Computed values

A Hf_Ti center in antiferrodistortive SrTiO₃ (q = 0) was studied in DFT (r2SCAN) (remark: such values missed their lab check, which had only other elements), where its initial-state Sr 3d binding-energy shift from the perfect crystal (mean over 8 atoms 3.4 Å from the defect's centre) equals 0.05 eV, its initial-state Ti 2p binding-energy shift from the perfect crystal (one atom 3.9 Å from the defect's centre) equals -0.04 eV and its initial-state Ti 2p binding-energy shift from the perfect crystal (one atom 4.0 Å from the defect's centre) equals -0.05 eV.